DFT-r2SCAN run on Cu₄Ge₂Se₃S₃ (#25), Pmm2 site ordering, fraction of unlike pairs = 50% finished: density = 5.036 g/cm³, mean distance to the nearest neighbour = 2.301 Å, lattice constant a = 3.992 Å, lattice constant b = 11.50 Å, lattice constant c = 5.259 Å
DFT-PBEsol run on HfCdF₆ (#143) finished: density = 5.060 g/cm³, mean distance to the nearest neighbour = 2.019 Å, lattice constant a = 5.659 Å, lattice constant c = 14.38 Å
DFT-r2SCAN run on Sn₃Pb₂ZnTe₅Se (#8) finished: density = 6.476 g/cm³, mean distance to the nearest neighbour = 2.890 Å, lattice constant a = 20.31 Å, lattice constant b = 4.433 Å, lattice constant c = 9.250 Å, β of the conventional cell = 107.0 °
DFT-r2SCAN run on SnCu₄Mg (#216), -1.5% [001] uniaxial strain finished: density = 7.762 g/cm³, mean distance to the nearest neighbour = 2.589 Å, shortest distance from Cu to its first shell of neighbours = 2.450 Å, longest distance from Cu to its first shell of neighbours = 2.497 Å, mean transverse strain = 0.469 %
rev-vdW-DF2 run on CdGeCl₄ (#12) finished: density = 3.581 g/cm³, mean distance to the nearest neighbour = 2.666 Å, lattice constant a = 13.42 Å, lattice constant b = 3.871 Å, lattice constant c = 6.745 Å, β of the conventional cell = 120.1 °
DFT-r2SCAN run on Mg2Sc2Nb (I4/mmm) finished: density = 3.499 g/cm³, mean distance to the nearest neighbour = 3.032 Å, lattice constant a = 3.032 Å, lattice constant c = 23.90 Å, mean distance from the Nb site to its 12 nearest neighbours = 3.067 Å
DFT-r2SCAN run on Nb2WIrO8 (Imm2) finished: density = 8.331 g/cm³, mean distance to the nearest neighbour = 1.996 Å, lattice constant a = 6.868 Å, lattice constant b = 6.920 Å, lattice constant c = 5.786 Å, mean distance from the W site to its 6 nearest neighbours = 2.006 Å
DFT-r2SCAN run on GaRh₃C (#221) finished: density = 10.03 g/cm³, mean distance to the nearest neighbour = 2.173 Å, lattice constant a = 4.014 Å, mean distance from the Rh site to its 2 nearest neighbours = 2.007 Å